| Crystal | Symmetry | measured | Functional | Remark | Formation energy [eV per atom] |
|---|---|---|---|---|---|
| Be2PbZnTe4 | P3m1 | - | hybrid DFT (HSE06) | - | -0.38 |
| PtAgCuAl3 | Pmm2 | - | PET-OMAD-S (machine-learned potential) | - | -0.31 |
| HfZrCGe | P-6m2 | - | optB88-vdW | - | -0.92 |
| In2S3 | C2/m | In2S3 (I41/amd): formation enthalpy = -355.8 kJ/mol (298 K) | hybrid DFT (HSE06) | doubtful: it includes the strain energy of another functional's geometry | -0.62 |
| MoSiB4 | P6/mmm | - | OFR2 | - | 0.18 |
| RbNa2F3 | Immm | - | PET-MAD-S 1.6 (machine-learned potential) | - | -2.92 |
| BeAlSiP3 | Cc | - | DFT-PBEsol | - | -0.42 |
| Ac4N2Se3 | C2/m | - | DFT-PBEsol | - | -1.75 |
| LiHg2TlSe4 | I-42m | - | optB88-vdW | - | -0.39 |
| Zn2HgSe2Te | Cm | - | DFT (r2SCAN) | - | -0.52 |
| PdPtSe2 | Pmmm | - | LAK | doubtful: it includes the strain energy of another functional's geometry | -0.44 |
| ordered NbAs0.4P0.6 | P-6m2 | - | N12 | - | -1.09 |
| LiMgAuSe2 | Pccm | - | r²SCAN+D3(BJ)+SOC | - | -0.98 |
| MgZr | P4/nmm | - | SCAN+rVV10 | doubtful: it includes the strain energy of another functional's geometry | -0.02 |
| LuHf2NbO8 | I-4 | - | MACE-MPA-0 (machine-learned potential) | - | -3.47 |
| V3Cu2 | I4/mmm | - | SevenNet-l3i5 (machine-learned potential) | doubtful: it relaxed to a cell whose proportions differ from the given one's by over 8% | 0.04 |
| ordered Zr0.5Ti0.5Se1.5Te0.5 | P3m1 | - | OFR2 | doubtful: it includes the strain energy of another functional's geometry | -1.24 |
| ordered Zr0.25Ti0.75F2 | R3m | - | rVV10 | - | -2.96 |
| CaCoOS | Cmc21 | - | DFT (LDA) | doubtful: it includes the strain energy of another functional's geometry | -1.73 |
| KScO2 | P63/mmc | - | DFT (LDA) | doubtful: it includes the strain energy of another functional's geometry | -3.15 |
| Cu2ZnGeTe2Se2 | P1 | - | hybrid DFT (HSE06) | - | -0.39 |
| Sn2C3Si3 | Cmm2 | - | hybrid DFT (HSE06) | - | 0.76 |
| MgGe2O5 | Cmcm | - | rSCAN | doubtful: it includes the strain energy of another functional's geometry | -2.13 |
| InGaB2P3Sb | Cm | - | r²SCAN+SOC | doubtful: it includes the strain energy of another functional's geometry | -0.05 |